Simulation summary

With G0W0@ωB97X-D3(BJ)//ωB97X-D3(BJ), we obtain for gaseous IrHCl3 (name: trichlorohydridoiridium) (remark: not checked against measurements) an electron binding energy of occupied level 1, numbered downward from the highest with degenerate levels taken together of 9.7 eV, an electron binding energy of occupied level 2, numbered downward from the highest with degenerate levels taken together of 10.0 eV, an electron binding energy of occupied level 3, numbered downward from the highest with degenerate levels taken together of 10.3 eV, an electron binding energy of occupied level 4, numbered downward from the highest with degenerate levels taken together of 10.6 eV, an electron binding energy of occupied level 5, numbered downward from the highest with degenerate levels taken together of 11.5 eV and an electron binding energy of occupied level 6, numbered downward from the highest with degenerate levels taken together of 11.9 eV.
Calculations on gaseous SiF3(NHMe) (name: trifluoro(methylamino)silane) with G0W0@ωB97X-D3(BJ)//ωB97X-D3(BJ) yield an electron binding energy of occupied level 1, numbered downward from the highest with degenerate levels taken together of 10.5 eV, an electron binding energy of occupied level 2, numbered downward from the highest with degenerate levels taken together of 14.1 eV, an electron binding energy of occupied level 3, numbered downward from the highest with degenerate levels taken together of 15.4 eV, an electron binding energy of occupied level 4, numbered downward from the highest with degenerate levels taken together of 15.7 eV, an electron binding energy of occupied level 5, numbered downward from the highest with degenerate levels taken together of 16.0 eV and an electron binding energy of occupied level 6, numbered downward from the highest with degenerate levels taken together of 16.6 eV.
Calculations on gaseous Ru(EtCp)Me(CO) (name: carbonyl(ethylcyclopentadienyl)(methyl)ruthenium) with G0W0@ωB97X-D3(BJ)//ωB97X-D3(BJ) (remark: not checked against measurements) yield an electron binding energy of occupied level 1, numbered downward from the highest with degenerate levels taken together of 7.6 eV, an electron binding energy of occupied level 2, numbered downward from the highest with degenerate levels taken together of 7.8 eV, an electron binding energy of occupied level 3, numbered downward from the highest with degenerate levels taken together of 8.2 eV, an electron binding energy of occupied level 4, numbered downward from the highest with degenerate levels taken together of 9.1 eV, an electron binding energy of occupied level 5, numbered downward from the highest with degenerate levels taken together of 10.0 eV and an electron binding energy of occupied level 6, numbered downward from the highest with degenerate levels taken together of 10.3 eV.
Calculations on gaseous YCl3(NH3) (name: amminetrichloroyttrium) with G0W0@ωB97X-D3(BJ)//ωB97X-D3(BJ) (remark: not checked against measurements) yield an electron binding energy of occupied level 1, numbered downward from the highest with degenerate levels taken together of 11.1 eV, an electron binding energy of occupied level 2, numbered downward from the highest with degenerate levels taken together of 11.5 eV, an electron binding energy of occupied level 3, numbered downward from the highest with degenerate levels taken together of 12.0 eV, an electron binding energy of occupied level 4, numbered downward from the highest with degenerate levels taken together of 12.4 eV, an electron binding energy of occupied level 5, numbered downward from the highest with degenerate levels taken together of 14.4 eV and an electron binding energy of occupied level 6, numbered downward from the highest with degenerate levels taken together of 19.2 eV.
Calculations on gaseous SnBr3I (name: tribromoiodotin) with G0W0@ωB97X-D3(BJ)//ωB97X-D3(BJ) yield an electron binding energy of occupied level 1, numbered downward from the highest with degenerate levels taken together of 10.5 eV.
Calculations on gaseous RuO2I (name: iododioxoruthenium) with G0W0@ωB97X-D3(BJ)//ωB97X-D3(BJ) (remark: not checked against measurements) yield an electron binding energy of occupied level 1, numbered downward from the highest with degenerate levels taken together of 9.9 eV, an electron binding energy of occupied level 2, numbered downward from the highest with degenerate levels taken together of 10.1 eV, an electron binding energy of occupied level 3, numbered downward from the highest with degenerate levels taken together of 10.6 eV, an electron binding energy of occupied level 4, numbered downward from the highest with degenerate levels taken together of 10.6 eV, an electron binding energy of occupied level 5, numbered downward from the highest with degenerate levels taken together of 11.8 eV and an electron binding energy of occupied level 6, numbered downward from the highest with degenerate levels taken together of 12.1 eV.
Calculations on gaseous GaH2(NHMe) (name: dihydrido(methylamido)gallium) with G0W0@ωB97X-D3(BJ)//ωB97X-D3(BJ) yield an electron binding energy of occupied level 1, numbered downward from the highest with degenerate levels taken together of 9.1 eV.
With G0W0@ωB97X-D3(BJ)//ωB97X-D3(BJ), we obtain for gaseous AlH2(nBu) (name: butyldihydridoaluminium) an electron binding energy of occupied level 1, numbered downward from the highest with degenerate levels taken together of 9.8 eV.
Calculations on gaseous RuClBr2 (name: dibromochlororuthenium) with G0W0@ωB97X-D3(BJ)//ωB97X-D3(BJ) (remark: not checked against measurements) yield an electron binding energy of occupied level 1, numbered downward from the highest with degenerate levels taken together of 9.6 eV, an electron binding energy of occupied level 2, numbered downward from the highest with degenerate levels taken together of 9.9 eV, an electron binding energy of occupied level 3, numbered downward from the highest with degenerate levels taken together of 10.3 eV, an electron binding energy of occupied level 4, numbered downward from the highest with degenerate levels taken together of 10.6 eV, an electron binding energy of occupied level 5, numbered downward from the highest with degenerate levels taken together of 10.6 eV and an electron binding energy of occupied level 6, numbered downward from the highest with degenerate levels taken together of 10.6 eV.
With G0W0@ωB97X-D3(BJ)//ωB97X-D3(BJ), we obtain for gaseous MoO2Cl2(thf) (name: dichlorodioxo(tetrahydrofuran)molybdenum) (remark: not checked against measurements) an electron binding energy of occupied level 1, numbered downward from the highest with degenerate levels taken together of 11.1 eV, an electron binding energy of occupied level 2, numbered downward from the highest with degenerate levels taken together of 11.4 eV, an electron binding energy of occupied level 3, numbered downward from the highest with degenerate levels taken together of 11.4 eV, an electron binding energy of occupied level 4, numbered downward from the highest with degenerate levels taken together of 11.6 eV, an electron binding energy of occupied level 5, numbered downward from the highest with degenerate levels taken together of 11.8 eV and an electron binding energy of occupied level 6, numbered downward from the highest with degenerate levels taken together of 12.4 eV.
Calculations on gaseous ZrFCl2 (name: dichlorofluorozirconium) with G0W0@ωB97X-D3(BJ)//ωB97X-D3(BJ) (remark: not checked against measurements) yield an electron binding energy of occupied level 1, numbered downward from the highest with degenerate levels taken together of 8.2 eV, an electron binding energy of occupied level 2, numbered downward from the highest with degenerate levels taken together of 12.3 eV, an electron binding energy of occupied level 3, numbered downward from the highest with degenerate levels taken together of 12.5 eV, an electron binding energy of occupied level 4, numbered downward from the highest with degenerate levels taken together of 13.0 eV, an electron binding energy of occupied level 5, numbered downward from the highest with degenerate levels taken together of 13.5 eV and an electron binding energy of occupied level 6, numbered downward from the highest with degenerate levels taken together of 15.5 eV.
With G0W0@ωB97X-D3(BJ)//ωB97X-D3(BJ), we obtain for gaseous Ge(NH2)2 (name: diamidogermanium) an electron binding energy of occupied level 1, numbered downward from the highest with degenerate levels taken together of 9.4 eV, an electron binding energy of occupied level 2, numbered downward from the highest with degenerate levels taken together of 9.4 eV, an electron binding energy of occupied level 3, numbered downward from the highest with degenerate levels taken together of 10.6 eV, an electron binding energy of occupied level 4, numbered downward from the highest with degenerate levels taken together of 13.4 eV, an electron binding energy of occupied level 5, numbered downward from the highest with degenerate levels taken together of 16.2 eV and an electron binding energy of occupied level 6, numbered downward from the highest with degenerate levels taken together of 16.8 eV.